First-principles data

Formula; Case; Method; Remark; Result
the aqueous cleavage of the Si-Si bond of Si(OH)3-SiH3 (a cluster model of silicon) by HF; 1 further explicit water, etchant at 1 mol/L, an alternative to the lowest path found, associative path; ωB97M-V/SMD//B3LYP-D4; this method missed its lab check; Gibbs energy barrier at 25 °C (largest rise from the reactants or any minimum reached first) 98.1 kJ/mol
amorphous oxide with a metal composition of In:Ga:Zn = 2:1:1; "H atom (of a hydroxyl; nearest O at 1.007 and 1.68 Å; its O has Ga at 1.87 Å (which has 4 O), In at 2.15 Å (4 O)) at an O vacancy holding two H (charge +2; as one H on metal and a hydroxyl; the missing O was bonded to 1 In, 1 Ga and 2 Zn; nearest metals In at 1.8 Å, Zn at 2.0 Å, Zn at 2.2 Å, Ga at 2.4 Å and Zn at 3.6 Å)"; HSE06 on r2SCAN geometries; "such values missed their lab check, which had only other elements; a learned potential made the glass"; "quadrupole coupling C_Q of ²H 0.177 MHz; field-gradient asymmetry η 0.13"
an adlayer of atomic Br on Mo(111); 1.2 nm² cell; r2SCAN+rVV10//rev-vdW-DF2; the surface itself rearranges; mean formation energy per adsorbate (12.5 per nm², against Br2(g)) -1.92 eV
missing N atom near the interface of a Si3N4 film on Si(111); distance to interface 2 = 2.2 Å, in a-Si3N4, Si coordination number 3; HISS; "one site in one model; the same calculation in HSE06 missed its lab check"; transition level above valence band of Si (+1/-1) 0.48 eV